Crystal; Method; Remark; Δ‡H at 298 K (singlet PES, referenced to separated reactants) [kJ mol⁻¹]
gas-phase oxidative addition Ir(EtCp) + NH3 → IrH(EtCp)(NH2); CCSD(T)//ωB97X-D3(BJ); "the same calculation in ωB97M-V missed its lab check on activation energies; strong spin-orbit coupling is left out; its basis overbinds saddles with such heavy atoms, so the barrier is probably too low"; -100.7